First-principles data

Task: estimate the SevenNet-l3i5 (machine-learned potential) result for RbIBr2 (rubidium dibromoiodate) [P63/mmc, No. 194].
Answer: E_form -1.07 eV per atom

Task: estimate the DFT (PBEsol) result for LaScAl2 [P4/mmm, No. 123].
Answer: E_form -0.40 eV per atom

Q: What does DFT (r2SCAN) give for YZnSbO [P4/nmm, No. 129]?
A: The E_form is -1.89 eV per atom.

Task: estimate the BEEF-vdW result for Pb3Ge4 [R-3m, No. 166] (remark: doubtful: it includes the strain energy of another functional's geometry).
Answer: E_form 0.26 eV per atom

Task: estimate the DFT-LDA result for ScInS2 [R-3m, No. 166].
Answer: E_form -1.55 eV per atom

Q: What does r²SCAN+SOC give for Nb6C3N2 [C2/m, No. 12]?
A: The E_form is -0.90 eV per atom.

Q: What does DFT (r2SCAN) give for Al3BP4 [P63mc, No. 186]?
A: The E_form is -0.54 eV per atom.

Task: estimate the hybrid DFT (HSE06) result for Sc3Bi2AgSe8 [R3m, No. 160].
Answer: E_form -1.19 eV per atom